r²SCAN+rVV10 run on lanthanum rhodium carbide LaRhC2 (No. 76) finished: net magnetic moment μ = 0.00 μ_B/atom
DFT (r2SCAN) run on BaGeN2 (Cmce) finished: net magnetic moment μ = 0.00 μ_B/atom
DFT (PBEsol) run on intermetallic CaTi2NbIn2 (No. 123) finished: net magnetic moment μ = 0.00 μ_B/atom
DFT (r2SCAN) run on α-cristobalite GeO2 (P41212) finished: net magnetic moment μ = 0.00 μ_B/atom
DFT (r2SCAN) run on MgZnTe2 (I-42d) finished: net magnetic moment μ = 0.00 μ_B/atom
DFT (r2SCAN) run on intermetallic Mg5Ga3 (No. 140) finished: net magnetic moment μ = 0.00 μ_B/atom
r²SCAN+U run on copper niobium oxide Cu3Nb7O19 (No. 5) finished: net magnetic moment μ = 0.00 μ_B/atom
r²SCAN+rVV10 run on Cs3WPTe3 (No. 62) finished: net magnetic moment μ = 0.00 μ_B/atom